Simulation summary

Crystal	Space group	Theory	Formation energy per atom [eV/atom]
tetragonal Nb$_{3}$Rh$_{2}$Pd	P4/mmm	r²SCAN	-0.41
rhombohedral PbCd$_{2}$NpO$_{6}$	R3	r2SCAN+U	-1.95
orthorhombic CaNi$_{2}$O$_{3}$(O$_{2}$)	Pmmn	r2SCAN+U	-1.35
orthorhombic C$_{7}$H$_{16}$N$_{2}$O	P2$_{1}$2$_{1}$2	r2SCAN+rVV10	-0.28
cubic TiNbMnFe	F$\bar{4}$3m	r²SCAN	-0.08
Zr4Co3Ni	Pmm2	r²SCAN	-0.27
rhombohedral Cu$_{3}$ScSe$_{3}$	R$\bar{3}$	r²SCAN	-0.78
tetragonal Hf$_{3}$ZrIr$_{12}$	P4/mmm	r²SCAN	-0.84
Li2BiMnS4	P2/m	r²SCAN	-0.93
Na2PuSnCl8	P2/m	r2SCAN+U	-1.82
monoclinic Sc$_{2}$Cr$_{2}$C$_{3}$	C2/m	r²SCAN	-0.44
NaLiCdF4	Imma	r²SCAN	-2.75